Simulation summary

Ag2ZnHfTe4 (P-42m, #111) / r²SCAN / ρ_calc: 6.16 g/cm3 / E_compound − E_competing phases: 20 meV/atom / atomisation energy per atom: 3.36 eV per atom
LuRu2Si2 (I4/mmm) / GGA-PBE / ρ_calc: 8.79 g/cm3 / E_compound − E_competing phases: -103 meV/atom / atomisation energy per atom: 6.21 eV per atom / total DOS at the Fermi energy: 0.49 per eV per atom